According to r2SCAN+rVV10, ClF₃ on an initially clean (111) surface of Cu₂O (coverage 0.81 per nm², reacted: split into Cl (on Cu) and 3 × F (on Cu), 3 Cl-F bonds opened) (remark: the gap nearly closes, so it's sensitive to the cell and method; distant slab atoms move, so it may depend on the cell's size; the surface is metastable, as it has a lower form) has an E_ads,nl (nonlocal dispersion part of the adsorption energy) of -0.28 eV.

At the r2SCAN+rVV10 level, HBr on clean Cu(110) (coverage 0.93 per nm², reacted: split into Br (on Cu) and H (on Cu), 1 Br-H bond opened) shows an E_ads,nl (nonlocal dispersion part of the adsorption energy) of -0.20 eV.